First-principles data

formula, system, theory, remark, result
aluminum oxide Al2O3, "Al PKA, corundum structure, PKA coordinated by 6 O, 190-atom supercell, T = 0 K, recoil direction about 3° from [11-20] and 29° from the direction to a bonded neighbor, impact parameter 0.2 Å with the Al atom 4.8 Å ahead, single trajectory at a PKA energy of 42.8 eV", PBEsol on r2SCAN geometries, not checked against measurements, stored defect energy after relaxation 5.91 eV
amorphous InGaZnO4 of low density (5.53 g/cm³), "Ga atom (bonded to 4 O at 1.80 to 1.88 Å), defect-free, quenched sample 6", r2SCAN with semicore states, such values missed their lab check; a learned potential made the glass, ⁷¹Ga quadrupole coupling constant (C_Q) 14.9 MHz
the reaction CH2C(C)CH2* → CH2C(C)CH* + H* on Mo(111), -, rev-vdW-DF2, -, transition-state C–H bond length for the bond being broken 1.56 Å; magnitude of the TS imaginary frequency with the slab atoms held fixed 1080 1/cm; Bader charge on the adsorbate in the transition state (net) -1.74 e; ZPE correction to the forward barrier -0.14 eV
HfF4 on the bare TiN(100) surface, "undissociated, 0.86 molecules/nm²", vdW-DF2, -, shortest Hf_ads–N_surf bond distance 1.99 Å
reaction iPr-amd* → CH3CH(CH2)NC(CH3)NCH(CH3)CH3* + H* on Co/Si-terminated CoSi(100), "iPr-amd: N,N'-diisopropylacetamidinate", optB88-vdW//rev-vdW-DF2, the same calculation in rev-vdW-DF2 missed its lab check, energy barrier for the surface reaction from the adsorbed initial state 0.67 eV
gas-phase electron-impact dissociative ionization e + YCl3(AsH3) → YCl2(AsH3)⁺ + Cl + 2e, -, PBE0-D3(BJ)//ωB97X-D3(BJ), not checked against measurements, thermochemical reaction threshold ΔE(0 K) 11.23 eV
bare monoclinic HfO2(-111), "N atom (bonded to H and 2 Si, and to Hf of the surface) of intact adsorbed SiMe3(NHSiMe3), coverage 0.76 per nm²", HSE06 ΔSCF on r2SCAN+rVV10 geometries, "its lab check passed, but had no case like this; at best metastable, as a reacted form is lower", "N 1s BE (vs. E_vac of the adsorbate-free surface, one-point calibration to experiment) 403.77 eV"
"aqueous cleavage of the In-O bond of In(OH)2(H2O)-OGa(OH)2(H2O) (a cluster model of an oxide of In, Ga, Zn or Sn, such as IGZO or ITO) by oxalic acid", "3 extra explicit H2O, [etchant] = 1 M, incoming ligand coordinates to the metal first", r2SCAN-D4/SMD//B3LYP-D4, "this method missed its lab check; no saddle was found, so a constrained structure stands in for it; includes the metal's uptake of water; the metal may hold too few waters; forms with a further bridge, which can be much lower, were left out", ΔG(separated reactants → transition state 2) for forming the In–O bond at 25 °C -54.9 kJ mol⁻¹
reaction Si2H6* → SiH3SiH2* + H* on Si-terminated tetragonal MoSi2(112) precovered with 4.0 N(CH3)2 per nm², cell cross-section 1.24 nm^2, harmonic transition-state theory on optB88-vdW//rev-vdW-DF2, "the same calculation in rev-vdW-DF2 missed its lab check on clean surfaces' barriers; the barrier may be too high, as the path starts above the reactants' lowest state; the saddle is mainly another motion than the bond's breaking", "log10 of the forward rate coefficient in s⁻¹ at 200 °C -0.9; log10 of the forward rate coefficient in s⁻¹ at 300 °C 1.1; log10 of the forward rate coefficient in s⁻¹ at 400 °C 2.5; common logarithm of the rate constant of the back reaction in s⁻¹ per site, at 300 °C and unit coverages -1.0; log10 of the reactive sticking coefficient at 300 °C, neglecting site blocking by the layer -10.5"
perovskite polymorph of LaScO3, "film orientation (001), biaxial strain 0%, space group Pnma (No. 62), pseudocubic frame with a ≤ b", r2SCAN+rVV10, this method missed its lab check; r2SCAN+rVV10 missed a lab check of how strain shifts anatase's soft mode, "frequency of the a-polarised soft phonon 161 1/cm; polar soft-mode frequency ω_SM along b 142 1/cm; polar soft-mode frequency ω_SM along c 161 1/cm; Δε_soft/ε_ion along a 0.29; ratio of the soft-mode dielectric strength to the ionic permittivity along b 0.59; soft-mode fraction of the ionic dielectric tensor component ε_ion,cc 0.29"
free pair of neutral nitrogen and tin atoms, "lowest-lying state found, classical elastic scattering, repulsive part of the interaction, vs. relative kinetic energy", scalar-relativistic MP2, not checked against measurements, σ_MT(E = 100 eV) 2.92 Å²; σ_MT(E = 300 eV) 1.69 Å²; σ_MT(E = 1000 eV) 0.829 Å²; σ_MT(E = 3000 eV) 0.369 Å²
HF2⁻-mediated Si–O bond breaking with NH4⁺ participation in the SiO2 model compound SiF3-OSi(OH)3 in water, "with 3 extra water molecules treated explicitly, 1 mol L⁻¹ preassembled etchant, via an associative pathway", PBE0-D3(BJ)/SMD//B3LYP-D4, "this method missed its lab check; in ωB97M-V/SMD it lies below a neighboring minimum, so is no barrier from that side", ΔG(separated reactants → H-transfer TS3) at 25 °C -23.9 kJ mol⁻¹